Simulation summary

Cd₃Al₃SbAs₂Se₃ (space group Cm) by HSE06 (remark: doubtful: it includes the strain energy of another functional's geometry) -> excess enthalpy over a mechanical mixture of R3m CdAlAsSe and R3m CdAlSbSe 0.224 meV per atom